DFT results

- 2H-CuInO2 (space group P63/mmc), (10-11) surface, ending in half a plane of In over O: DFT (r2SCAN) tensile surface stress τ averaged over in-plane directions 0.4 N/m
- (100) tetragonal GdTl surface (space group P4/mmm, tetragonal), half a layer of Gd termination above Tl: DFT (r2SCAN) tensile surface stress τ averaged over in-plane directions 0.1 N/m
- (110) monoclinic LuBiO₄ surface (space group C2/c, monoclinic), O termination above Bi: DFT (r2SCAN) tensile surface stress τ averaged over in-plane directions -1.3 N/m
- (010) orthorhombic Hf₂CuSi₄ surface (space group Cmcm, orthorhombic), Si termination above Hf: DFT (r2SCAN) tensile surface stress τ averaged over in-plane directions 0.6 N/m
- (101̄) monoclinic C₈H₁₂Li₂N₂O₁₃ surface (space group P2₁/m, monoclinic), LiO₂ termination above H₆O₂: r2SCAN+rVV10 tensile surface stress τ averaged over in-plane directions 0.2 N/m
- (101̄1) rhombohedral Bi₁₀Te₃ surface (space group R3̄m, rhombohedral), Bi termination above Te, Bi, Bi, Bi, Bi, Te, Bi, Bi and Bi: r2SCAN+rVV10 tensile surface stress τ averaged over in-plane directions 0.8 N/m
- AsS2 (space group P21), (10-1) surface, ending in S over S and As2S2: r2SCAN+rVV10 tensile surface stress τ averaged over in-plane directions -0.1 N/m
- VAuGa (space group P4/nmm), (100) surface, ending in half a plane of VAuGa over VAuGa: DFT (r2SCAN) tensile surface stress τ averaged over in-plane directions 1.1 N/m
- antiperovskite Ti3InC (space group Pm-3m), (111) surface, ending in half a plane of C over Ti3In: DFT (r2SCAN) tensile surface stress τ averaged over in-plane directions 1.2 N/m
- BiTe2 (space group C2/m), (010) surface, ending in BiTe2 over BiTe2: r2SCAN+rVV10 tensile surface stress τ averaged over in-plane directions 0.2 N/m
- (010) orthorhombic Sc₂CrIrO₈ surface (space group Cmmm, orthorhombic), 2 O termination above Sc₂CrIrO₄: DFT (r2SCAN) tensile surface stress τ averaged over in-plane directions 1.7 N/m
- (100) C15 Laves phase BaPt₂ surface, half a layer of Pt termination above Ba: DFT (r2SCAN) tensile surface stress τ averaged over in-plane directions 1.8 N/m
- (110) tetragonal Ca₄YS₅ surface (space group I4/mmm, tetragonal), Ca₄YS₅ termination above Ca₄YS₅: DFT (r2SCAN) tensile surface stress τ averaged over in-plane directions 1.2 N/m
- (100) tetragonal TaMoO₄ surface (space group I4₁md, tetragonal), O termination above TaMoO₂: r2SCAN+U tensile surface stress τ averaged over in-plane directions -3.5 N/m
- (010) monoclinic Ca₃PtSi₃ surface (space group C2/m, monoclinic), Ca₃PtSi₃ termination above Ca₃PtSi₃: DFT (r2SCAN) tensile surface stress τ averaged over in-plane directions 0.9 N/m
- (110) monoclinic Ni₄B₃ surface (space group C2/c, monoclinic), Ni termination above NiB: DFT (r2SCAN) tensile surface stress τ averaged over in-plane directions 3.0 N/m